compound; functional; remark; E_ad, free-atom reference (negative for exothermic adsorption) [eV]
a single Cu adatom on two layers of pseudomorphic Ru on Rh(111); r2SCAN+rVV10; "this method missed its lab check on metal adatoms; the slab's magnetism may be an artefact; the added element's arrangement is assumed"; -3.499
lone Mo adatom on 3% biaxially compressed Ta(110); DFT-PBEsol; the same calculation in r2SCAN+rVV10 missed its lab check on metal adatoms; -5.760
single Pt adatom on the W(110) surface; r2SCAN+rVV10; this method missed its lab check on metal adatoms; -6.948
single W adatom on Cu(100) with 0.25 ML Mn substituted into the top layer; RPBE; "the same calculation in r2SCAN+rVV10 missed its lab check on metal adatoms; the adatom is metastable, as it's lower once it enters or rearranges the surface; functionals disagree on its spin; the added element's arrangement is assumed"; -3.937
Pt monomer on Pt(110); RPBE; the same calculation in r2SCAN+rVV10 missed its lab check on metal adatoms; -4.705
a single Ru adatom on Ti(0001) under 1.5% of biaxial tension; RPBE; the same calculation in r2SCAN+rVV10 missed its lab check on metal adatoms; -6.349
single Cu adatom on Mo(110)-(2×1)-O with 0.5 ML of O in threefold hollow sites; rev-vdW-DF2; the same calculation in r2SCAN+rVV10 missed its lab check on metal adatoms; -2.712
single Ru adatom on the Co(0001) surface; RPBE; the same calculation in r2SCAN+rVV10 missed its lab check on metal adatoms; -4.182
a single H adatom on bare AlN(10-10); HSE06+D3(BJ)//r2SCAN+rVV10; not checked against measurements; -2.504
single Pd adatom on the Ni(111) surface; r2SCAN+rVV10; this method missed its lab check on metal adatoms; -3.756
single Cu adatom on Ru(0001) with 0.25 ML Ir substituted into the top layer; DFT-PBEsol; "the same calculation in r2SCAN+rVV10 missed its lab check on metal adatoms; the added element's arrangement is assumed"; -3.602
single Mn adatom on monolayer WSe2; r2SCAN+rVV10; this method missed its lab check on metal adatoms; -0.526
single gallium adatom on a bare GaN(10-10) surface; r2SCAN+rVV10; this method missed its lab check on metal adatoms; -2.514
single adsorbed rhodium atom on bare (0001)-oriented theta-TaN terminated by its tantalum plane; rev-vdW-DF2; the same calculation in r2SCAN+rVV10 missed its lab check on metal adatoms; -7.093
adsorbed Ru monomer on TiN(111) precovered with one monolayer of O in the positions of the next N atoms; RPBE; "the same calculation in r2SCAN+rVV10 missed its lab check on metal adatoms; an idealized termination"; -2.107
single Mo adatom on monolayer MoTe2; rev-vdW-DF2; "the same calculation in r2SCAN+rVV10 missed its lab check on metal adatoms; the adatom is metastable, as it's lower once it enters or rearranges the surface; functionals disagree on its spin"; -1.220